{"formula": "dissociation of adsorbed (CH3)2NNH2 into CH3N(CH2)NH2* and H* on Ru(0001) bearing 1.3 2,4-dimethylpentadienyl per nm²", "case": "1.59 nm² cell, dmpd: 2,4-dimethylpentadienyl", "xc": "RPBE//rev-vdW-DF2", "remark": "any barrier to entering the layer is left out", "apparent activation energy relative to the gas-phase reactant [eV]": 0.69}